Computed values

| Compound | Space group | System | Functional | Remark | Result |
|---|---|---|---|---|---|
| tetragonal LaYP2 | P4/mmm, #123 | - | PET-MAD-S 1.6 (machine-learned potential) | without LO-TO splitting | top optical phonon 256 cm⁻¹ |
| rhombohedral CuAgBr2 | R3m, #160 | - | SevenNet-l3i5 (machine-learned potential) | - | shear modulus (Hill average) 5.58 GPa; Young's modulus (Hill average) 15.79 GPa; elastic constant C11 38.88 GPa; elastic constant C12 25.61 GPa; elastic constant C13 25.44 GPa; elastic constant C33 52.74 GPa |
| rhombohedral ZnCl2 | R-3m, #166 | - | PBE+D3(BJ) | without LO-TO splitting | top optical phonon 253 cm⁻¹ |
| orthorhombic GaAl2P3 | C222, #21 | -3% biaxial strain parallel to (010), zero out-of-plane strain | LDA | - | hole mass (harmonic mean over directions) 0.296 m_e |